Computed values

Compound, System, Theory, Remark, Quadrupolar coupling constant C_Q of ¹¹⁵In [MHz], Voronoi atomic spin population ρ [electrons]
c-In2O3, "Be_In center, charge +1, spin 1, on the In site with 6 O at a mean 2.19 Å, about C1 symmetry, nucleus: In with 6 O at 2.11 to 2.25 Å, 2.25 Å from the atom with the most spin", r2SCAN on HSE06 geometries, "a lower, rearranged state exists", 145, -0.005